Simulation summary

HSE06 hybrid DFT gives a N_P center in ordered Ga0.25Al0.75P (space group P-43m) (an ordered alloy, with the pure elements as reservoirs) (remark: not checked against measurements) an energy of defect formation with the Fermi level at the gap centre of 0.47 eV, a lowest-formation-energy charge state at midgap of 0.00 e and a formation energy in the 0 charge state with the Fermi level at the valence band maximum of 0.47 eV. r2SCAN molecular dynamics gives the Si PKA in SiO2 (α-quartz structure, bonded to 4 O, 180-atom cell at 0 K, kicked along [-0.41 0.18 0.24 -1], 51° from pointing at a bonded neighbour, on a line that passes 1.2 Å from the O atom 1.1 Å ahead) (remark: this method missed its lab check in oxides; from the kinematics of one head-on collision with a free atom) a threshold Xe ion energy for any lasting displacement damage of 53.6 eV and a minimum electron kinetic energy to reach the recoil threshold for any residual lattice damage of 306 keV. RPBE//r2SCAN+rVV10 predicts that GaN(10-10), initially unterminated, after 3.0 N/nm² were exchanged for 3 Br each (0.99 nm² cell) (remark: a rebuilt layer, which a real surface needn't reach) has a shift of the vacuum level from the unmodified surface, relative to the potential deep in the slab of 1.08 eV. HSE06 hybrid DFT gives a missing In atom near the HfO2/InAs(001) interface, In-terminated on the InAs side (6.7 Å into the InAs from interface 2, the lower cation-terminated (001) face of InAs against HfO2, at a site bonded to 4 As) (remark: one site in one model; one charge is only metastable; the defect moves or rebonds away from this site; this method missed its lab check) a (+1/-3) charge transition level above the VBM of InAs of 0.59 eV, a thermodynamic transition level (+1/-3), energy below the conduction band edge of InAs of -0.34 eV, a +1/-3 trap level above the valence band edge of amorphous HfO2 of 2.67 eV and an EC − Et (+1/-3, a-HfO2) of 2.89 eV. r2SCAN-D4/SMD//B3LYP-D4 gives the aqueous cleavage of the Si-O bond of SiH(SiH3)2-OH (a cluster model of silicon) by water (helped by H3PO4) (3 further explicit waters, etchant at 1 mol/L, associative path) (remark: this method missed its lab check; the change with temperature is unreliable) a common logarithm of the transition-state theory (TST) rate per bond per second in 1 molar etchant at 80 °C of 1.8 and a common logarithm of the transition-state theory (TST) rate per bond per second in 1 molar etchant at 160 °C of 2.0. r2SCAN ΔSCF predicts that an O atom (neighbours Zn at 1.95 Å (which has 4 O), Zn at 1.96 Å (4 O), Zn at 2.15 Å (4 O), In at 2.18 Å (6 O); 2.9 Å from the defect) at an O vacancy holding one H (charge +1; as H on metal; the missing O was bonded to 2 In and 2 Zn; nearest metals Zn at 2.0 Å, Zn at 2.0 Å, In at 2.2 Å, In at 2.9 Å and Zn at 3.2 Å) in In-Zn-O in the amorphous phase (In:Zn at. ratio 1:5) (remark: not checked against measurements; a learned potential made the glass; without the cell's charged background, about 0.2 eV higher per unit of positive charge) has an O 1s core-level binding energy shift relative to the O average in the defect-free film of 0.03 eV. PBEsol on r2SCAN geometries predicts that migration of the Ir interstitial in TiC (space group Fm-3m) (remark: not checked against measurements) has a barrier to long-range 3D migration of 1.66 eV and a solution energy at the highest saddle point, relative to bulk Ir of 9.32 eV. LAK on r2SCAN geometries gives a Ga atom (bonded to 5 O; to 4 O without the defect; 2.60 Å from the defect) at interstitial H (charge +1; as a hydroxyl; nearest metals Ga at 2.3 Å, Ga at 2.6 Å, Ga at 2.7 Å, Ga at 3.1 Å and Ga at 3.3 Å) in Ga-Zn-O in the amorphous phase (Ga:Zn at. ratio 2:1) (remark: such values missed their lab check; a learned potential made the glass; includes a lasting rearrangement of the glass) a ⁷¹Ga C_Q of -23.9 MHz. optB86b-vdW on r2SCAN geometries predicts that Pt diffusion via vacancies in AlOs (space group Pm-3m) (on Al's site, paired with a vacancy of Al) (remark: the same calculation in r2SCAN missed its lab check; a lower, disordered structure isn't counted; an upper bound) has an extrinsic diffusion activation energy (fixed vacancy concentration) of 3.36 eV. r2SCAN+rVV10 gives the band of the antisymmetric Ge-H stretch of GeH3 bonded to Si (4 modes per cell) at the reacting site after the step Ge2H6(g) → GeH3* + GeH3* (at an adatom and the nearest rest atom (bare Si and bare Si)) on clean, adatom-reconstructed silicon(111)-2×2 surface (1.5 nm² cell) (remark: the product may have lower forms) an ω_harm (intensity-weighted mean) of 2133 cm⁻¹, an anharmonic wavenumber estimated from a Morse potential of 2055 cm⁻¹ and a harmonic frequency ω of the deuterated analog (D for H) of 1521 cm⁻¹. r2SCAN meta-GGA gives a Ga atom (with a share of the trapped electrons; neighbours O at 1.85, 1.88 and 1.89 Å; nearest metal Ga at 2.47 Å; 1.59 Å from the defect) at an O vacancy (charge 0; the missing O was bonded to 1 In and 2 Ga; nearest metals Ga at 1.6 Å, Ga at 1.6 Å, In at 2.9 Å, Ga at 3.1 Å and Zn at 3.1 Å) in non-crystalline In–Ga–Zn oxide with [In]:[Ga]:[Zn] = 1:2:1 (remark: not checked against measurements; a learned potential made the glass; with the core hole its sign may differ) an initial-state Ga 1s core-level shift (CLS) from the mean Ga binding energy in the defect-free film of -0.24 eV and an initial-state ΔBE(Ga 1s) vs. the same atom without the defect of 0.06 eV. r2SCAN+rVV10 gives the removal of one surface atom as SiO(g) on initially bare 4H-SiC(11-20), after adsorbing 0.9 O per nm² (1.07 nm² cell) (remark: not checked against measurements; a rebuilt layer, which a real surface needn't reach; an upper bound; this coverage is unstable against its neighbours, or a lower structure was missed) a removal energy of the most easily removed site found, with surface species providing any ligands of 5.25 eV. G0W0@ωB97X-D3(BJ)//ωB97X-D3(BJ) predicts that gaseous AlHPh (name: hydrido(phenyl)aluminium) (remark: not checked against measurements) has an electron binding energy of occupied level 1, numbered downward from the highest with degenerate levels taken together of 7.7 eV, an electron binding energy of occupied level 2, numbered downward from the highest with degenerate levels taken together of 9.3 eV, an electron binding energy of occupied level 3, numbered downward from the highest with degenerate levels taken together of 10.2 eV, an electron binding energy of occupied level 4, numbered downward from the highest with degenerate levels taken together of 10.6 eV, an electron binding energy of occupied level 5, numbered downward from the highest with degenerate levels taken together of 12.2 eV and an electron binding energy of occupied level 6, numbered downward from the highest with degenerate levels taken together of 12.5 eV. HSE06 hybrid DFT gives the (Al_Si + C_Si) complex in β-Si3N4 (space group P63/m) (in its lowest form at each charge) (remark: the supercell may bias an open shell's anisotropy; its two charges lie on unlike sites or axes; not checked against measurements) a (0/-1) charge transition level above the VBM at -1.5% hydrostatic volume change of 1.170 eV, a (0/-1) charge transition level above the VBM at +1.5% hydrostatic volume change of 1.475 eV, a (0/-1) charge transition level above the VBM at -2% biaxial strain in the (001) plane of 0.702 eV, a (0/-1) charge transition level above the VBM at +2% biaxial strain in the (001) plane of 1.991 eV, an ε(0/-1) − E_VBM for the lowest-energy orientation under [100] uniaxial stress at -1% strain of 1.311 eV and an ε(0/-1) − E_VBM for the lowest-energy orientation under [100] uniaxial stress at +1% strain of 1.480 eV. harmonic transition-state theory on r2SCAN+rVV10//rev-vdW-DF2 predicts that the reaction AlH3(N(CH3)3)* → AlH3* + N(CH3)3* on Mo(110) precovered with 2.3 (Cp) per nm² (1.75 nm² cell) (remark: the same calculation in rev-vdW-DF2 missed its lab check on clean surfaces' barriers; it may split as it lands; may be too fast, as any rise to the separated fragments isn't counted) has a log10(kf/s⁻¹) at 200 °C of 2.4, a log10(kf/s⁻¹) at 300 °C of 4.4 and a log10(kf/s⁻¹) at 400 °C of 5.8. HSE06 on r2SCAN geometries predicts that an In atom (bonded to 7 O; to 6 O without the defect; 2.78 Å from the defect) at interstitial H (charge -1; as a hydroxyl; nearest metals In at 2.6 Å, In at 2.8 Å, In at 2.8 Å, In at 2.8 Å and Ga at 2.8 Å) in In-Ga-O in the amorphous phase (In:Ga at. ratio 2:1) (remark: such values missed their lab check, which had only other elements; a learned potential made the glass; metals trap two of the electrons, and in HSE06 such forms are almost never as stable as charge +1; includes a lasting rearrangement of the glass) has a ¹¹⁵In quadrupolar coupling constant C_Q of 271 MHz. r2SCAN meta-GGA gives a near-interface Ga dangling bond with three As back-bonds at Al2O3/In0.5Ga0.5As(110) (0.8 Å into the In0.5Ga0.5As from interface 2, the lower (110) face of In0.5Ga0.5As against Al2O3, total charge +1, reaction: Ga-H + H in a bond of the channel → bare Ga + H2) (remark: one path at one site in one model; the bonds that change differ from those named; not checked against measurements) a relative IS energy (reference: neutral dangling bond alone + H2 gas + hole at Ev of In0.5Ga0.5As) of -0.65 eV, an activated-complex energy relative to an isolated uncharged dangling bond, H2 in vacuum and a hole at the In0.5Ga0.5As valence-band top of 0.20 eV and a final-state energy minus the summed energies of the lone neutral dangling bond, gas-phase H2 and a hole at the In0.5Ga0.5As valence band edge of -0.91 eV. LC-ωPBE-D3(BJ)/SMD//B3LYP-D4 gives water attack on cluster-modeled GaP (Ga(OH)2(H2O)-PH2) with Ga-P bond rupture in aqueous solution (2 further explicit waters, in pure water, hydrolysis) (remark: this method missed its lab check; includes the metal's uptake of water; the metal may hold too few waters) a ΔG(intermediate) vs. separated reactants (bond intact, no new ligand on the metal except H2O, 25 °C) of 11.1 kJ mol⁻¹. rev-vdW-DF2 gives Si2H6* → 2 SiH3* on I-precovered, Si-terminated TaSi2(10-12) (6.5 I nm⁻²) (1.53 nm² cell) (remark: this method missed its lab check on clean surfaces' barriers; the surface itself rearranges; an adsorbed state may be short-lived; the layer rearranges into a higher form than its reference, and a lower one may exist; the search may have missed a lower arrangement of the layer; no saddle, and the path may rise further) an energy barrier of the proposed pathway from the adsorbed reactant of 1.63 eV. PBEsol on HSE06 geometries gives an O vacancy (charge 0; 5.7 Å into the amorphous SiO2 from the interface; nearest its centre are Si at 1.2 Å, Si at 1.4 Å and O at 2.2 Å) in a stack of a-SiO2-coated a-InGaZnO4 (model structure 2) (remark: atoms' shifts narrowly missed their lab check; one small model of the interface) a defect-induced initial-state ΔEB(Si 2p) for one atom at a distance of 1.2 Å from the defect center of -0.21 eV, a defect-induced initial-state ΔEB(Si 2p) for one atom at a distance of 1.4 Å from the defect center of -0.19 eV, a defect-induced O 1s XPS binding energy shift in the initial-state approximation for the one atom of the lower-valued of 2 types located 2.2 Å from the center of the defect of 0.01 eV, an initial-state contribution to the defect-induced O 1s binding-energy shift ΔEB of an individual atom 2.2 Å from the defect center (algebraically higher of 2 distinct shifts at that distance) of 0.14 eV, a defect-induced initial-state ΔEB(O 1s) for one atom at a distance of 2.3 Å from the defect center of 0.08 eV and a defect-induced O 1s XPS binding energy shift in the initial-state approximation for the one atom of the lower-valued of 2 types located 2.5 Å from the center of the defect of -0.02 eV. LAK ΔSCF on r2SCAN geometries predicts that an O atom (neighbours Zn at 1.91 Å (which has 4 O), Ga at 1.95 Å (5 O), Zn at 2.01 Å (4 O), Zn at 2.02 Å (5 O)) in Ga-Zn-O in the amorphous phase (Ga:Zn at. ratio 1:2) (defect-free, quenched sample 4) (remark: not checked against measurements; a learned potential made the glass) has an O 1s core-level binding energy shift relative to the O average in the defect-free film of -0.54 eV. DD-r2SCAN gives a Sc_Ge center in rutile GeO2 (net spin 1 μB at charge 0 and 0 μB at charge -1) a transition level ε(0/-) measured from the VBM of 0.91 eV and a transition level ε(0/-) measured down from the CBM of 4.09 eV. r2SCAN meta-GGA predicts that an O atom (bonded to 2 In and 1 Ga; 2.82 Å from the defect) at an O vacancy holding one H (charge -1; as H on metal; the missing O was bonded to 3 Ga; nearest metals Ga at 1.7 Å, Ga at 2.0 Å, Ga at 2.2 Å, Ga at 3.0 Å and Zn at 3.3 Å) in non-crystalline InGaZnO4 formed by cooling at 3 kelvin per picosecond (remark: not checked against measurements; a learned potential made the glass; metals trap two of the electrons, and in HSE06 such forms are almost never as stable as charge +1; without the cell's charged background, about 0.2 eV higher per unit of positive charge; with the core hole its sign may differ) has an initial-state O 1s core-level shift (CLS) from the mean O binding energy in the defect-free film of -0.85 eV and an initial-state ΔBE(O 1s) vs. the same atom without the defect of 0.01 eV. ωB97M-V without VV10//ωB97X-D3(BJ) gives gaseous Se(NEtMe)2 (name: bis(ethylmethylamido)selenium) (remark: not checked against measurements) a static isotropic electronic polarizability α_iso of 18.2 Å³.